Computed values

## amorphous In-Ga-Zn oxide (In:Ga:Zn = 2:1:2), O atom (bonded to 3 In; 2.97 Å from the defect) at an O vacancy holding one H (charge +1; as H on metal; the missing O was bonded to 3 In and 1 Zn; nearest metals In at 1.8 Å, Zn at 2.0 Å, In at 2.2 Å, Ga at 3.5 Å and Zn at 3.7 Å)
LAK on r²SCAN geometries results
remark: such values missed their lab check; a learned potential made the glass; includes a lasting rearrangement of the glass
¹⁷O quadrupolar coupling constant C_Q: 3.69 MHz

## the aqueous oxidation of the Si-Si bond of SiH(SiH3)2-SiH3 (a cluster model of silicon) by HO2⁻, 4 further explicit waters, etchant at 1 mol/L, multistep oxidation
LC-ωPBE-D3(BJ)/SMD//B3LYP-D4 results
remark: this method missed its lab check
free energy of activation ΔG_act (25 °C, max. rise from reactants or any prior minimum): 80.7 kJ mol⁻¹
log10 of the reaction rate per bond in 1/s from the Eyring equation at 25 °C with 1 M etchant: -1.3

## added Au atom in a-Mo2C, relaxed from the largest voids, site-averaged
r²SCAN results
remark: a learned potential made the glass
QTAIM charge of Au at the equilibrium position: -0.84 e
Bader volume of Au at its equilibrium site: 18.7 Å³
magnetic moment of Au at rest: 0 μB
separation of the gold atom from its closest neighbor in the relaxed state: 2.44 angstrom

## gaseous CH2FCl, name: chlorofluoromethane
ωB97M-V//ωB97X-D3(BJ) results
proportion of Cl 3p character in the extra electron's orbital at the fragmented anion geometry: 89 %
proportion of C 2p character in the extra electron's orbital at the fragmented anion geometry: 8 %
RMS radius of the excess-electron orbital in the fragmented anion: 1.6 angstrom

## fluorinated monoclinic ZrO2(-111), with 18.0 F per nm², reaction Zr* + 4 F* + 3 HBr(g) → Zr vacancy + ZrFBr3(g) + 3 HF(g) at a top Zr atom (originally bonded to 6 F; already out on the surface, 6.4 Å from its lattice site), in a rebuilt form of the surface, 1.33 nm² cell
r²SCAN+rVV10 results
remark: this method missed its lab check on which materials etch; the surface has many rebuilt forms, and lower ones may exist; the surface is metastable, as it has a lower form
total reaction energy per atom removed: 3.06 eV

## amorphous In-Zn oxide (In:Zn = 2:1), Zn atom (bonded to 4 O; 2.62 Å from the defect) at an O vacancy with one H 3.3 Å away (charge -1; as H on metal; the missing O was bonded to 3 In and 1 Zn; the metals nearest to the vacant site are In at 1.8 Å, In at 1.9 Å, In at 2.0 Å, In at 3.4 Å and In at 3.5 Å)
r²SCAN results
remark: such values missed their lab check; a learned potential made the glass; metals trap two of the electrons, and in HSE06 such forms are almost never as stable as charge +1
C_Q(⁶⁷Zn): 26.4 MHz
quadrupole asymmetry parameter η: 0.69

## polar orthorhombic hafnium(IV) oxide in Pca21, orthorhombic, Y-C pair (Y_Hf–C_O), charge +1, at a 3-fold site of O, C1 symmetry, local vibrational mode: the only one
r²SCAN results
remark: its lab check passed, but had no case like this
harmonic frequency: 941 cm⁻¹
harmonic frequency with ¹³C substituted for ¹²C at the defect C atom: 911 cm⁻¹

## SiO2 film on Si3N4, Si atom (bonded to 2 O at 1.63 to 1.66 Å, 1 N at 1.72 Å and 1 Si at 2.30 Å; 1.4 Å from the defect's centre; 0.5 Å into the amorphous SiO2 from the interface) at an O vacancy (charge 0; 0.2 Å into the amorphous SiO2 from the interface) in a stack
HSE06 ΔSCF results
remark: atoms' shifts narrowly missed their lab check; one small model of the interface; the frozen core made Si's shifts 12% too large in test molecules
defect-induced shift in the Si 2p binding energy of the same atom: -0.94 eV